When a nearest-neighbor Vac(Zn)–Hᵢ pair in B4 ZnO (charge 0, spin 1/2, about C1 symmetry, nucleus: Zn with 4 O at 1.93 to 2.01 Å, 2.01 Å from the atom with the most spin) is calculated with PBEsol on HSE06 geometries, the quadrupole coupling eQVzz/h of ⁶⁷Zn is 8.92 MHz and the net spin on the atom (in its Voronoi cell) is 0.017 electrons. We ran HSE06 on N on O's site next to Zn on Ga's site in InGaZnO4 (space group P2/m) (Ga and Zn ordered in rows, charge +1, spin 1/2, on the O site with 2 Ga and 2 Zn at a mean 1.99 Å, about Cs symmetry, nucleus: Zn with 4 O at 1.91 to 2.01 Å, part of the defect, 3.16 Å from the atom with the most spin) (remark: this charge is never the stable one) and found that its quadrupole coupling eQVzz/h of ⁶⁷Zn is 10.2 MHz, its field-gradient asymmetry η is 0.47 and its net spin on the atom (in its Voronoi cell) is 0.000 electrons. When a nearest-neighbor Zn(Si)–Feᵢ pair in c-Si (charge 0, spin 2, about Cs symmetry, nucleus: Zn with 4 Si at 2.29 to 2.48 Å and 1 Fe at 2.41 Å, part of the defect, 2.41 Å from the atom with the most spin) is calculated with PBEsol on HSE06 geometries, the quadrupole coupling eQVzz/h of ⁶⁷Zn is -30.3 MHz and the net spin on the atom (in its Voronoi cell) is 0.119 electrons.